DFT results

IrCl(CO)3* → IrCl(CO)2* + CO* on Ir(111) | rev-vdW-DF2 (remark: it probably has a faster way to split) | d(Ir–C) at the transition state for the bond being cleaved 2.74 Å | absolute value of the transition-state imaginary frequency, frozen slab 96 1/cm | q_ads(TS), net Bader charge -0.41 e | change in forward activation energy on including zero-point energy -0.01 eV
the reaction Ir(cyclo[C(CHCH3)CHCHCHCH])(cod)* → Ir(cod)* + cyclo[C(CHCH3)CHCHCHCH]* on Al/Ir-terminated IrAl(110), cod: 1,5-cyclooctadiene | rev-vdW-DF2 | d(Ir–C) at the transition state for the bond being cleaved 2.79 Å | absolute value of the transition-state imaginary frequency, frozen slab 27 1/cm | q_ads(TS), net Bader charge -1.22 e | change in forward activation energy on including zero-point energy -0.04 eV